{"compound": "amorphous InGaZnO4 of low density (5.24 g/cm³)", "system": "H atom (neighbours Ga at 1.63 Å (which has 3 O), Zn at 1.75 Å (3 O); nearest O at 2.68 and 2.74 Å) at interstitial H (charge -1; as H on metal; nearest metals Ga at 1.6 Å, Zn at 1.7 Å, In at 3.3 Å, Ga at 3.4 Å and In at 3.4 Å)", "method": "HSE06 on r2SCAN geometries", "remark": "such values missed their lab check, which had only other elements; a learned potential made the glass; usually not the lowest form at this charge", "electric quadrupole coupling constant C_Q of the ²H nucleus [MHz]": 0.054, "EFG asymmetry parameter η": 0.78}